Calculated properties

Task: estimate the DFT (r2SCAN) result for an O vacancy near the interface of amorphous Y2O3 on amorphous SiO2 (3.0 Å into the amorphous SiO2 from interface 1, at a site bonded to 2 Si) (remark: one site in one model; a nearby site is lower; a lower state of another sort isn't counted; includes a wider rearrangement of the stack; not converged with the cell's size; the same calculation in HSE06 missed its lab check).
Answer: thermodynamic charge-state transition energy (+2/0) measured from the valence band top of amorphous Y2O3 1.21 eV